{"formula": "a-InGaZnO (In:Ga:Zn = 4:1:1)", "case": "12 Ga atoms, defect-free, melt-quenched sample 6", "xc": "DFT (r2SCAN)", "remark": "such values missed their lab check; a learned potential made the glass", "mean size of the quadrupole coupling C_Q of ⁷¹Ga (over all) [MHz]": 17.9, "mean size of the quadrupole coupling C_Q of ⁷¹Ga (over the 9 bonded to 4 O) [MHz]": 18.8, "mean size of the quadrupole coupling C_Q of ⁷¹Ga (over the 3 bonded to 5 O) [MHz]": 15.4}
{"formula": "the gas-phase abstraction Ta(CH3)3Cl2 + Cl → Ta(CH2)(CH3)2Cl2 + HCl", "xc": "ωB97X-D3(BJ)", "C-H distance (reacting bond in the first reactant) [Å]": 1.10, "C-H Mayer bond order (reacting bond in the first reactant)": 0.93, "Hirshfeld charge on the Ta in the first reactant [e]": 0.68, "Hirshfeld charge on the C at the reaction site in the first reactant [e]": -0.27}
{"formula": "amorphous Ga-Zn oxide (Ga:Zn = 1:1)", "case": "O atom (bonded to 2 Ga and 1 Zn; 3.77 Å from the defect) at an O vacancy holding two H (charge +2; as one H on metal and a hydroxyl; the missing O was bonded to 2 Ga and 1 Zn; nearest metals Ga at 1.5 Å, Zn at 2.4 Å, Ga at 2.5 Å, Zn at 3.1 Å and Zn at 3.3 Å)", "xc": "LAK on r²SCAN geometries", "remark": "such values missed their lab check; a learned potential made the glass", "quadrupole coupling C_Q of ¹⁷O [MHz]": 4.44}
{"formula": "a-In-Zn-O (cation ratio In:Zn = 1:3)", "case": "In atom (with a share of the trapped electrons; neighbours O at 2.03, 2.15 and 2.17 Å; nearest metal Zn at 2.50 Å; 1.77 Å from the defect) at an O vacancy with one H 3.4 Å away (charge -1; as H on metal; the missing O was bonded to 4 Zn; the metals nearest to the vacant site are In at 1.8 Å, Zn at 1.9 Å, Zn at 1.9 Å, Zn at 2.7 Å and Zn at 3.1 Å)", "xc": "LAK ΔSCF on r²SCAN geometries", "remark": "not checked against measurements; a learned potential made the glass; it may ionize in a larger cell; metals trap two of the electrons, and in HSE06 such forms are almost never as stable as charge +1; without the cell's charged background, about 0.2 eV higher per unit of positive charge", "core-level In 3d binding-energy shift (relative to its element's mean in the defect-free film) [eV]": -0.36}
{"formula": "B-O bond cleavage in the borosilicate glass cluster model B(OH)F-OSi(OH)3 by two HF molecules in aqueous solution", "case": "3 additional explicit water molecules, 1 M preassociated etchant, alternative associative pathway, not the lowest path found", "xc": "ωB97M-V/SMD//B3LYP-D4", "remark": "this method missed its lab check", "Gibbs energy barrier at 25 °C (largest rise from the reactants or any minimum reached first) [kJ/mol]": 39.8}
{"formula": "m-ZrO2", "case": "C-Mg pair (CO–MgZr), minimum-energy configuration at every charge state", "xc": "hybrid DFT (HSE06)", "remark": "not checked against measurements", "lowest principal value of the elastic dipole (positive if it expands the crystal) (charge +2, Fermi level at the valence band top) [eV]": -0.7, "middle principal value of the elastic dipole (positive if it expands the crystal) (charge +2, Fermi level at the valence band top) [eV]": 1.8, "highest principal value of the elastic dipole (positive if it expands the crystal) (charge +2, Fermi level at the valence band top) [eV]": 5.3}
{"formula": "rutile-TiO2(110), adsorbate-free", "case": "reaction AlMe3 → AlMe2* + Me* (dissociative adsorption), surface supercell of 1.15 nm²", "xc": "RPBE//r²SCAN+rVV10", "remark": "r2SCAN+rVV10 missed its lab check on barriers; a barrierless path may exist; sensitive to the slab's thickness", "activation barrier (from the adsorbed state) [eV]": 0.58, "transition-state energy (relative to the separated reactants) [eV]": 0.52}
{"formula": "bulk AlP (F-43m) in which 1.56% of the aluminum sites are occupied by beryllium (impurity density 3.8×10²⁰ cm⁻³)", "case": "periodic dopants in the neutral charge state, lattice vectors of the r2SCAN-relaxed undoped host", "xc": "DFT (r2SCAN)", "remark": "the same calculation in HSE06 missed its lab check", "change from spin-orbit coupling in the optical effective mass (undoped host with as many holes in rigid bands) [%]": 8}
{"formula": "InP", "case": "N-P pair (NP–PIn), charge 0, C3v symmetry, local vibrational mode: the 7th highest of 7 found about its light atoms, shared by the defect's P and N, in a phonon gap", "xc": "DFT (r2SCAN)", "remark": "its lab check passed, but had no case like this; further local modes may be missing", "harmonic wavenumber [cm-1]": 205, "harmonic wavenumber (¹⁵N in place of ¹⁴N at the defect's N) [cm-1]": 204}
{"formula": "gas-phase ligand exchange MoO2(acac)2 + BCl3 → MoO2(acac)Cl + BCl2OC(CH3)(CHC(CH3)(O))", "case": "acac: acetylacetonate", "xc": "PBE0-D3(BJ)//ωB97X-D3(BJ)", "remark": "not checked against measurements", "reaction enthalpy at 298 K [kJ/mol]": -87.2}
{"formula": "a regular Si-N bond near the interface of nitrided SiO2 on the polar faces of 4H-SiC", "case": "1.2 Å into the 4H-SiC from interface 2, the C face, (000-1), of 4H-SiC against nitrided SiO2, total charge 0, reaction: among the atoms of Si-N + H2O, a step that breaks O-H and forms N-H and Si-O", "xc": "RPBE", "remark": "one path at one site in one model; not checked against measurements", "energy of the initial state relative to the neutral site alone and H2O in the gas [eV]": 1.75, "energy of the final state relative to the neutral site alone and H2O in the gas [eV]": 1.93}
{"formula": "near-interface hydrogen interstitial in HfO2/SiO2/strained Si0.75Ge0.25(001) (lattice-matched in plane to Si)", "case": "1.3 Å into the amorphous SiO2 from interface 1, the upper (001) face of Si0.75Ge0.25 against SiO2, bonded to 1 Si at charge +1, bonded to 1 Si at charge -1, Fermi level at the VBM of Si0.75Ge0.25, against H2 molecules", "xc": "DFT (r2SCAN)", "remark": "one site in one model; its rebonding leaves an atom further out short of a bond; not converged with the cell's size; not checked against measurements", "formation energy (charge +1) [eV]": 1.00}